DFT results

Q: What does DFT (r2SCAN) give for an In atom (bonded to 5 O; 2.78 Å from the defect) at interstitial H (charge -1; as a hydroxyl; nearest metals Ga at 2.4 Å, In at 2.8 Å, In at 2.8 Å, Ga at 2.9 Å and Zn at 2.9 Å) in underdense amorphous InGaZnO₄ of density 5.53 g/cm³ (remark: such values missed their lab check, which had only other elements; a learned potential made the glass; it may ionize in a larger cell; metals trap two of the electrons, and in HSE06 such forms are almost never as stable as charge +1; includes a lasting rearrangement of the glass)?
A: The ¹¹⁵In nuclear quadrupole coupling constant (C_Q) is -269 MHz and the quadrupolar asymmetry parameter η_Q is 0.70.